Calculated properties

a-SiCN:H with 21 at.% H (modeled as Si$_{46}$N$_{32}$C$_{26}$H$_{28}$), one Xe atom, site: bottleneck of one cell, ring atoms: 10 Si, 5 C, 5 N, center to nearest atom of undisturbed glass: 1.66 Å, closest contact: Xe–H 2.37 Å by PBE0-D3(BJ) on r²SCAN+rVV10 geometries (remark: not checked against measurements; the glass is a bond-switching model; counted from a lower form of the glass) → barrier to permeation (highest point of the easiest path through the glass, relative to the free gas) 3.32 eV, barrier to diffusion (highest point of the easiest path through the glass, relative to the lowest site) 3.79 eV
Y-doped polar orthorhombic ZrO$_2$ (Pca2₁) with Y on 6.25% of cation sites and charge-compensating vacancies on 1.56% of O sites, (111) layer under equibiaxial strain of +1%, one Zr$_{30}$Y$_2$O$_{63}$ special quasi-random cell, domain-wall-free switching with interchange of spacer and polar sublayers by r²SCAN+rVV10 → volume per cation site (at the transition state) 34.49 Å³, computed band gap (at the transition state) 4.0 eV
boron-doped phosphorene, boron on the phosphorus site, free-standing monolayer by dielectric-dependent range-separated hybrid r²SCAN → most stable charge with Fermi level in mid gap 0.00 e, highest stable charge 0.00 e, lowest stable charge -1 e
gas-phase reaction SnMe3(OtBu) → SnMe2(OtBu) + Me by r²SCAN-D4//PBE0-D3(BJ) → bond dissociation enthalpy at 298 K 256.4 kJ/mol
AlMe2Cl adsorbed on chlorinated rutile TiO2(110), with 2.6 terminal Cl and 2.6 bridging Cl per nm², coverage 0.87 per nm², intact by rev-vdW-DF2//r²SCAN+rVV10 (remark: not checked against measurements; depends on the slab's thickness; at best metastable, as a reacted form is lower in r2SCAN+rVV10) → adsorption energy (against half a free [AlMe2Cl]2 molecule) -0.81 eV
gallium antimonide, iron substituting for gallium ($\mathrm{Fe_{Ga}}$) by r²SCAN+rVV10 with HSE06 band edges (remark: an unsure finite-size correction; spin-orbit coupling matters here, and is left out; less sure for a partly filled d or f shell; this method missed its lab check) → transition level above valence band (0/-1) 0.31 eV, transition level below conduction band (0/-1) 0.57 eV
adsorbed CH$_2$CO on Rh(111) by r²SCAN+rVV10//rev-vdW-DF2 (remark: the same calculation in rev-vdW-DF2 missed its lab check on binding energies; the slab's lower magnetic state isn't used) → harmonic free energy of adsorption at 10 Pa (200 °C) -0.73 eV, harmonic free energy of adsorption at 10 Pa (300 °C) -0.46 eV, harmonic free energy of adsorption at 10 Pa (400 °C) -0.19 eV
fcc Ir(311) with a flat, clean surface, primitive surface cell by r²SCAN + Boltzmann transport (remark: this method missed its lab check) → diffuseness 1 - p of electron scattering (share of drift momentum lost, 0 if specular) 0.710, added resistivity times thickness per surface of a thick film (averaged over current directions) 5.16 μΩ cm nm, added resistivity times thickness per surface of a thick film (current along [01-1]) 3.60 μΩ cm nm, added resistivity times thickness per surface of a thick film (current along [2-3-3]) 6.71 μΩ cm nm, diffuseness 1 - p of electron scattering (share of drift momentum lost, 0 if specular) (before relaxation) 0.710, added resistivity times thickness per surface of a thick film (if it were fully diffuse) 7.27 μΩ cm nm
initially bare TiN(100), after adsorbing 11.2 F per nm², removal of one surface atom as TiF4(g), 0.71 nm² cell by rev-vdW-DF2//r²SCAN+rVV10 (remark: not checked against measurements; an upper bound; the slab may be too thin) → removal energy (at the easiest site found, with any ligands taken from the surface) 2.70 eV
clean Si0.5Ge0.5(001)-2×1, band of the bend of SiH bonded to two Cl and Si (the lower in wavenumber of 2 such; one mode per cell) at the reacting site after the step SiH2Cl2(g) → SiHCl2* + H* (at the two atoms of one dimer (bare Si and bare Si)), 2.5 nm² supercell by DFT-PBEsol (remark: the product may have lower forms) → harmonic wavenumber 705 cm-1
TiI4 on Si(100)-(2×1) with each dimer atom capped by a single Cl, coverage 0.85 per nm², intact by r²SCAN+rVV10 (remark: at best metastable, as a reacted form is lower in r2SCAN+rVV10) → net Bader charge on the adsorbate 0.03 e, vacuum level shift on adsorption 0.05 eV
O vacancy with extra NH, near the a-HfO$_2$/a-InGaZn$_4$O$_7$ interface, 0.6 Å from interface 1 on the amorphous InGaZn$_4$O$_7$ side by HISS (remark: one site in one model; a nearby site is lower; a lower state of another sort isn't counted; includes a wider rearrangement of the stack; a lower structure may be missing; the passivant doesn't stay bonded at the defect; not checked against measurements) → binding energy (positive if bound) relative to a free NH radical (charge +2 before and after) 1.42 eV, binding energy (positive if bound) relative to a free NH radical (Fermi level at the VBM of amorphous InGaZn4O7) 6.09 eV, binding energy (positive if bound) relative to a free NH radical (Fermi level at mid-gap of amorphous InGaZn4O7) 2.69 eV
Ru(0001) (clean surface), O atom (in CH3O2S; bonded to S, and to Ru of the surface; one of 2 alike) of reacted MeSO3H (split into CH3O2S (on Ru) and OH (on Ru)), 0.99 nm⁻² coverage by PBEsol ΔSCF on r²SCAN+rVV10 geometries (remark: not checked against measurements; other products may be lower) → core-level O 1s binding-energy shift (relative to O bonded to S in gaseous MeSO3H, after adding the adsorbate-free surface's work function) -2.34 eV
hydroxylated monoclinic HfO$_2$(-111) surface (2.3 terminal OH/nm², 2.3 bridging OH/nm²), C atom (in C3H9HfNO; bonded to 3 H and N) of the adsorbed product of the step (O)2Hf(NEtMe)2* + H2O → (O)2Hf(NEtMe)(OH)* + HNEtMe (earlier: Hf(NEtMe)4 binds at O-H and loses NEtMe as HNEtMe, then the grafted group loses NEtMe as HNEtMe to another O-H), 0.76 nm⁻² coverage by r²SCAN on r²SCAN+rVV10 geometries (remark: the product may have lower forms) → Bader charge of C (ground state) 0.35 e, Bader charge of C (with the core hole, counting its charge) -0.74 e, adsorbate's gain of Bader electrons with the core hole (which overstates the charge transfer) 0.15
gallium(III) arsenide, boron substituting for arsenic ($\mathrm{B_{As}}$), using elemental reference phases for the atomic chemical potentials by r²SCAN with HSE06 band edges (remark: not checked against measurements) → formation energy with Fermi level in mid gap 2.33 eV, most stable charge with Fermi level in mid gap -2 e
polar orthorhombic (Pca21) Hf0.5Zr0.5O2 with Si on 6.25% of the cation sites, (111) film at -2% biaxial strain, one quasi-random Hf15Zr15Si2O64 cell, uniform polarization reversal with the polar and spacer layers swapping roles by DFT-PBEsol (remark: the same calculation in r2SCAN+rVV10 missed its lab check; real films switch at far lower fields) → intrinsic coercive field from the path's steepest slope (forward) 9.9 MV/cm, intrinsic coercive field from the path's steepest slope (backward) 8.5 MV/cm
isolated slab with 6 metal-atom layers built from bulk ferroelectric Pca21 HfO$_2$ in the (001) orientation, 1 Ti_Hf per 1×2 surface cell (52 Å²) in cation layer 1 from the P+ surface, 2 × (OH⁻ on P+, H⁺ on P−) adsorbed per cell, polar axis ∥ [001] by r²SCAN+rVV10 (remark: not checked against measurements) → solution energy (taking up rutile TiO2 and giving off monoclinic HfO2) -0.760 eV per Ti
few-layer MoSe$_2$ (N = 5, stacking order AbA BcB AbA BcB AbA), stacking listed bottom to top, anions in uppercase by r²SCAN+rVV10 → lattice constant (fixed at the lone layer's) 3.302 Å, electrostatic potential step (vacuum above minus below) 0.0 mV, out-of-plane 2D polarization (positive upward) 0.000 pC/m
polar orthorhombic (Pca21) Hf0.5Zr0.5O2 with Gd on 6.25% of the cation sites, Ge on 3.12% of the cation sites and compensating vacancies on 1.56% of the O sites, stress-free, one quasi-random Zr15Hf14Gd2GeO63 cell, uniform polarization reversal with oxygen crossing the cation planes, through Pbcm by r²SCAN+rVV10 (remark: this method missed its lab check; real films switch at far lower fields) → intrinsic coercive field from the path's steepest slope (forward) 19.9 MV/cm, intrinsic coercive field from the path's steepest slope (backward) 17.9 MV/cm
parallel bilayer of boron phosphide on MoS2 in AbA Ca stacking, site order bottom to top, uppercase = anion, coherently strained layers by optB86b-vdW (remark: not checked against measurements) → valence band maximum relative to the vacuum above -5.272 eV, conduction band minimum relative to the vacuum above -4.334 eV
Ag in place of one W atom 2.2 Å below the W(110) surface by BEEF-vdW on rescaled rev-vdW-DF2 geometries (remark: the same calculation in rev-vdW-DF2 missed its lab check on pure metals) → substitution energy (Ag taken from solid Ag, W returned to solid W) 2.59 eV, segregation energy (from the like site 4.4 Å deep, negative if this site is favored) -0.01 eV
gas-phase reaction PCl2(NH2) → PCl2 + NH2 by ωB97M(2)//PBE0-D3(BJ) (remark: not checked against measurements) → bond dissociation enthalpy at 298 K 345.5 kJ/mol
O vacancy in the vicinity of the a-InGa$_3$Zn$_2$O$_8$/a-Al$_2$O$_3$ interface, 3.1 Å from interface 2 in a-Al$_2$O$_3$, coordinated by 3 Al by hybrid DFT (HSE06) (remark: one site in one model; one charge is only metastable; this method missed its lab check; includes rebonding) → vertical level above valence band of amorphous InGa3Zn2O8 (charge 0 to +1) 1.91 eV, relaxation energy after the vertical transition (charge 0 to +1) 1.62 eV, mass-weighted displacement ΔQ between the charge states (+1/0) 3.6 amu^½ Å
bare Mo(110) slab, reaction HfCl4 → HfCl3* + Cl* at a full inhibitor layer of aniline (bound by aniline → C6H6N* + ½ H2; 2.6 per nm²), less one molecule per cell,, 1.54 nm² surface unit cell by r²SCAN+rVV10 → Bader charge of the reacting Hf atom at the transition state 1.91 e, Bader charge of the reacting Cl atom at the transition state -0.67 e